{"compound": "trigonal InBrF2", "space_group": "P3_221", "method": "r²SCAN+rVV10", "ρ [g/cc]": 5.28, "energy above the convex hull of competing phases [meV atom⁻¹]": 98, "cohesive energy [eV/atom]": 3.58}
{"compound": "rhombohedral ThLaB4C2", "space_group": "R-3m", "method": "r2SCAN meta-GGA", "ρ [g/cc]": 7.17, "energy above the convex hull of competing phases [meV atom⁻¹]": 6, "cohesive energy [eV/atom]": 6.80, "density of states at the Fermi energy [per eV per atom]": 0.22}
{"compound": "rhombohedral Os5Ti3Ge2", "space_group": "R-3m", "method": "r2SCAN meta-GGA", "ρ [g/cc]": 14.51, "energy above the convex hull of competing phases [meV atom⁻¹]": 1, "cohesive energy [eV/atom]": 6.76}
{"compound": "Ta3Re4Al", "space_group": "I4/mmm", "method": "r2SCAN meta-GGA", "ρ [g/cc]": 17.33, "energy above the convex hull of competing phases [meV atom⁻¹]": 73, "cohesive energy [eV/atom]": 7.60, "density of states at the Fermi energy [per eV per atom]": 0.57}
{"compound": "tetragonal Bi2Ca4O", "space_group": "I-42d", "method": "r2SCAN meta-GGA", "ρ [g/cc]": 3.98, "energy above the convex hull of competing phases [meV atom⁻¹]": 205, "cohesive energy [eV/atom]": 3.78}
{"compound": "La3GeTe2", "space_group": "C2/m", "method": "r²SCAN+rVV10", "ρ [g/cc]": 6.26, "energy above the convex hull of competing phases [meV atom⁻¹]": -19, "cohesive energy [eV/atom]": 5.28, "density of states at the Fermi energy [per eV per atom]": 0.37}
{"compound": "ZnSnN2", "space_group": "P-4m2", "method": "r2SCAN meta-GGA", "ρ [g/cc]": 6.55, "energy above the convex hull of competing phases [meV atom⁻¹]": 10, "cohesive energy [eV/atom]": 3.66}
{"compound": "monoclinic Y5Si4", "space_group": "P2_1/c", "method": "r2SCAN meta-GGA", "ρ [g/cc]": 4.37, "energy above the convex hull of competing phases [meV atom⁻¹]": 11, "cohesive energy [eV/atom]": 5.20, "density of states at the Fermi energy [per eV per atom]": 0.44, "experimental value": "Y5Si4 (phase not stated): density = 4.51 g/cm³ (X-ray)"}